First-principles data

Calculations on LaIrSiN (space group P4/nmm) with r2SCAN yield an interband ε2 (3 eV) of 10 and an interband ε2 (5 eV) of 8.0. With r2SCAN, we obtain for HgNa₅S₃ (space group No. 15) a states at the Fermi level of 0.050 per eV per atom. Calculations on Gd₃AsS₅Cl₂ (space group No. 9) with r2SCAN yield an other spins edge below the valence band top of 0.04 eV and an other spins edge above the conduction band bottom of 0.04 eV. Calculations on Ga₂Mo₅Ti (space group No. 115) with r2SCAN yield an elastic constant (C11) of 415 GPa, an elastic constant (C12) of 124 GPa, an elastic constant (C13) of 129 GPa, an elastic constant (C33) of 402 GPa, an elastic constant (C44) of 92.9 GPa and an elastic constant (C66) of 92.3 GPa.